First-principles data

* Si₀.₅Ge₀.₅(100)-(2×1):H with one H per dimer atom, C atom (in C3H9Si; bonded to 3 H and Si; one of 3 alike) of the adsorbed product of the step Si-H* + SiMe3(NMe2) → Si-SiMe3* + HNMe2, coverage 0.82 per nm²: r2SCAN+rVV10 (remark: one random arrangement of the alloy; the product may have lower forms) C–H bond length 1.09 Å, C–Si bond length 1.87 Å, height h above the top non-H atom of the adsorbate-free slab 2.8 Å